First-principles data

crystal; case; theory; remark; absolute value of the vacuum-level discontinuity across the film [eV]
Pbcn ZrO2 (100) slab in vacuum (6 cation layers); indexed on a 5.0 × 5.6 × 5.2 Å cell, with 1 × (O replaced by NH) on each face per 29 Å² cell; PBEsol on r²SCAN+rVV10 geometries; "not checked against measurements; the Pbcn crystal isn't quite a minimum; it may have no barrier to the lower form; sensitive to the arrangement of H; only metastable"; 0.00
T-phase (P42/nmc) Hf0.5Zr0.5O2 (112) film with 8 layers of metal ions and vacuum on both sides; indexed on a 3.6 × 3.6 × 5.2 Å cell, Hf and Zr in alternate planes, at -1.5% biaxial strain, bare; r²SCAN+rVV10; not checked against measurements; 0.01